Compound, Space group, Functional, Volume [Å³ per atom]
Pb3C2Ge, P3m1, PBE, 23.6
monoclinic LiPSe₂, "C2/m, No. 12", r²SCAN, 21.8